Simulation summary

Calculations on Fe migration by the interstitial mechanism in HfO2 (space group Pca21) (path: the lowest for long-range travel along one line, charge 0) with DFT-HSE06 (remark: the supercell may bias an open shell's anisotropy; not checked against measurements) yield a dE_m/dε for in-plane biaxial strain, (001) plane (ε > 0 in tension) of -77 meV/% and a strain derivative of the migration barrier for uniaxial stress along [100] (tensile strain positive) of -59 meV/%.
With B2GP-PLYP-D3(BJ)//ωB97X-D3(BJ), we obtain for the gas-phase dissociation AlBr3(thf) → AlBr3 + THF (thf: tetrahydrofuran) (remark: not checked against measurements) a dissociation energy at 0 K of 1.61 eV.
With r²SCAN+rVV10, we obtain for the etch step (*Si)3CH + H2O(g) → (*Si)3C(OH) + H2(g) (H2O replacing H) on hydrogen-terminated 4H-SiC(000$\bar{1}$) with one C-H bond per top-layer C atom (0.98 nm² cell) (remark: this method missed its lab check on barriers; a lower path may exist; on the hexagonally stacked one of this polytype's two terraces) an activation energy from the adsorbed state of 4.44 eV, a TS energy relative to isolated reactants of 4.28 eV, an activation energy of the reverse reaction starting from the adsorbed products of 2.90 eV and an effective barrier (largest energy rise from an earlier to a later state along the pathway, including desorption) of 4.44 eV.
With rev-vdW-DF2, we obtain for W-site Se in free-standing 2H-WSe$_2$ single layer (remark: such values missed their lab check) an ε(+1/0) − E$_v$ of -0.05 eV, an E$_c$ − ε(+1/0) of 1.65 eV, a vacuum-aligned ε(+1/0) of -5.37 eV, an ε(0/-1) − E$_v$ of 1.13 eV, an E$_c$ − ε(0/-1) of 0.47 eV and a vacuum-aligned ε(0/-1) of -4.19 eV.
Calculations on a surface Si atom (bonded to 4 O; 2.8 Å below the surface's top heavy atom; one of 4 alike) of α-cristobalite-type SiO$_2$(101) with 4.9 CH$_3$/nm² attached to surface silicon atoms with r²SCAN on r²SCAN+rVV10 geometries yield a Q$_{Bader}$ of Si (ground state) of 3.23 e and a Bader charge on core-ionised Si, counting the hole's positive charge of 3.51 e.
With PBE0-D3(BJ)/SMD//B3LYP-D4, we obtain for the aqueous cleavage of the Ge-Ge bond of GeH(SiH3)2-GeH3 (a cluster model of SiGe) by OH⁻ (3 further explicit waters, etchant at 1 mol/L, direct path with no adduct) (remark: this method missed its lab check) a free energy of the pre-reaction complex with respect to the isolated reactants at 25 °C of 33.7 kJ/mol, a free-energy barrier from the infinitely separated reactants to the first TS at 25 °C (Ge–O bond formation, Ge–Ge bond rupture and H transfer) of 92.3 kJ/mol, a G(intermediate) − G(separated reactants) at 25 °C (bond broken, new group on the center) of 90.3 kJ/mol, a Gibbs energy ΔG of transition state 2 (transfer of hydrogen) relative to the infinitely separated reactants at 25 °C of 114.5 kJ/mol and a relative Gibbs energy of the post-reaction complex (25 °C, separated reactants as zero) of 58.7 kJ/mol.
Calculations on an In atom (bonded to 6 O; 3.07 Å from the defect) at an O vacancy (charge +2; the missing O was bonded to 4 In; nearest metals In at 2.4 Å, In at 2.5 Å, In at 2.6 Å, In at 3.1 Å and In at 3.2 Å) in amorphous In-Ga oxide (In:Ga = 3:1) with HSE06 on r²SCAN geometries (remark: such values missed their lab check, which had only other elements; a learned potential made the glass; includes a lasting rearrangement of the glass) yield a quadrupole coupling constant C_Q of ¹¹⁵In of 338 MHz.
Calculations on the reaction Mo(PhEt)2 → Mo(PhEt)* + PhEt (Mo(PhEt)2 = bis(ethylbenzene)molybdenum) at a full inhibitor layer of acetylacetone (enol) (bound by Hacac + NH2* → C5H7O2* + NH3; 3.4 per nm²), less one molecule per cell, on amorphous Si3N4 with 4.3 NH2 and 4.3 NH per nm² (1.16 nm² cell, gas at 10 Pa) with transition-state theory on optB88-vdW//r²SCAN+rVV10 (remark: not checked against measurements; crowded by its periodic images; from a constrained structure, not a true saddle; its edge-sharing tetrahedra may be unusually reactive; one patch of a glass that a learned potential made; the slab has a lower form; the true top may be higher; with estimated vibrations) yield a log10 of the net rate per site in s⁻¹ at 150 °C, ignoring competing reactions of -30.0, a log10 of the net rate per site in s⁻¹ at 250 °C, ignoring competing reactions of -24.9 and a log10 of the net rate per site in s⁻¹ at 350 °C, ignoring competing reactions of -21.4.
With rev-vdW-DF2, we obtain for the reaction Ru(cod)(CO)3* → Ru(CO)3* + cod* on Ru(0001) (cod: 1,5-cyclooctadiene) (remark: this method missed its lab check) an apparent activation energy relative to the gas-phase reactant of -1.91 eV.
With r²SCAN+rVV10, we obtain for the antipolar Pbca phase of HfO$_2$ with 50% Zr substitution on the cation sublattice (stress-free, one quasi-random Hf16Zr16O64 cell) an average effective coordination number of Zr of 6.8, an average bond length of Zr of 2.148 Å, an average effective coordination number of Hf of 6.9, an average bond length of Hf of 2.136 Å, an average effective coordination number of O of 3.5 and an average bond length of O of 2.140 Å.
Calculations on polar orthorhombic (Pca21) Hf$_{0.5}$Zr$_{0.5}$O$_2$ ((001) film at 0% biaxial strain, one quasi-random Hf16Zr16O64 cell) with r²SCAN+rVV10 yield a mean Born charge of hafnium of 5.25 e, a mean Born charge of zirconium of 5.33 e and a mean Born charge of oxygen of -2.65 e.
With scalar-relativistic ωB97M-V, we obtain for a free pair of neutral calcium and xenon atoms (lowest electronic state found, relative to the separate atoms) (remark: not checked against measurements) an interaction potential at an internuclear distance of 0.6 Å of 1056.4 eV, an interaction potential at an internuclear distance of 0.7 Å of 637.7 eV, an interaction potential at an internuclear distance of 0.8 Å of 413.0 eV, an interaction potential at an internuclear distance of 0.9 Å of 281.5 eV, an interaction potential at an internuclear distance of 1 Å of 196.9 eV and an interaction potential at an internuclear distance of 1.1 Å of 138.3 eV.
With r²SCAN+rVV10//rev-vdW-DF2, we obtain for Mo(NH$_2$)I$_3$* → MoI$_3$* + NH$_2$* on the Mo/N-terminated β-Mo$_2$N(001) surface (remark: this method puts whole depositions too far uphill; the program warned about an electronic state; close to its periodic image, so may depend on the cell's size) a surface reaction energy ΔE, each adsorbate in its own cell of 0.92 eV.
With rev-vdW-DF2, we obtain for the decomposition of surface-bound SiH$_2$F to surface-bound SiH$_2$ and fluorine adatom on Ir(211) (remark: this method missed its lab check; a pose with a barely broken bond is lower) an activation energy from the adsorbed reactant of 0.84 eV.
Calculations on the aqueous cleavage of the Si-O bond of SiF2-O in the ring SiF2O(SiH2O)2 (a cluster model of strained SiO2) by water (helped by H3PO4) (3 further explicit waters, etchant at 1 mol/L, associative path) with ωB97M-V/C-PCM//B3LYP-D4 (remark: this method missed its lab check) yield a free energy of the pre-reaction complex with respect to the isolated reactants at 25 °C of 24.3 kJ/mol, a G(TS1) − G(separated reactants) for Si–O formation at 25 °C of 52.3 kJ/mol, a G$_{rel}$ of the 1st intermediate (adduct, T = 25 °C, referenced to separated reactants) of 42.3 kJ/mol, a second-intermediate free energy referenced to the free reactants (adduct, 25 °C) of 49.7 kJ/mol and a relative Gibbs energy of the post-reaction complex (25 °C, separated reactants as zero) of 11.8 kJ/mol.
With PBE0-D3(BJ)//ωB97X-D3(BJ), we obtain for gaseous InMe(OiPr) (name: isopropoxo(methyl)indium) (remark: not checked against measurements) a first vertical ionization energy of 7.25 eV, an AIE of 6.35 eV, a vertical electron affinity of 1.21 eV, an electron affinity (adiabatic) of 1.67 eV and an E(neutral) − E(anion) at the anion's equilibrium geometry of 2.00 eV.